Calculated properties

| compound | space group | theory | sizes of spin moments (with spin-orbit coupling, Mn) [μB] |
|---|---|---|---|
| Sn4Mn3CaO12 | Im-3 | r2SCAN+U | 4.19 |